First-principles data

| Compound | Space group | System | Theory | Remark | ⟨dNN⟩ [Å] | Slab thickness between the outermost nuclei [Å] | Shortest interatomic distance d_min [Å] |
|---|---|---|---|---|---|---|---|
| D019 Co₃Mo (0001) | - | 6.0-Å-thick slab | DFT-PBEsol | - | 2.441 | 3.955 | 2.438 |
| AgYSrSTe₂ (010) | Cmcm | 7.1-Å-thick slab | hybrid DFT (HSE06) | - | 2.710 | 5.036 | 2.667 |
| MnGe₂ (100) | I4/mcm | 11.7-Å-thick slab | DFT (r2SCAN) | - | 2.542 | 11.21 | 2.502 |
| La4Sc | I4/mmm | (110) surface, 10.2 Å film | DFT (r2SCAN) | - | 3.374 | 8.060 | 3.106 |
| Hf3Cr2N5 | I4/mmm | (110) surface, 8.8 Å film | DFT (r2SCAN) | - | 2.115 | 6.818 | 2.069 |
| Cu₄NiCo (112̄0) | P3m1 | 3.7-Å-thick slab | DFT-PBEsol | - | 2.378 | 2.420 | 2.155 |
| Ni₂PdPtFe₆ (110) | P4mm | 5.6-Å-thick slab | DFT (r2SCAN) | - | 2.466 | 3.985 | 2.359 |
| AgSn2Bi | Cmcm | (001) surface, 17.1 Å film | DFT-PBEsol | - | 2.926 | 15.47 | 2.817 |
| CaRhGa3 | I4mm | (100) surface, 8.4 Å film | DFT (r2SCAN) | - | 2.574 | 7.284 | 2.360 |
| RuCo4Al5 | P4/mmm | (110) surface, 8.1 Å film | DFT (r2SCAN) | - | 2.425 | 6.305 | 2.365 |
| Bi₂MnMgS₄Cl₂ (010) | C2/m | 7.7-Å-thick slab | hybrid DFT (HSE06) | not the ground state | 2.470 | 6.323 | 2.336 |
| Pd₃Pt₃Mo (0001) | P6₃/m | 4.5-Å-thick slab | DFT (r2SCAN) | - | 2.634 | 2.378 | 2.558 |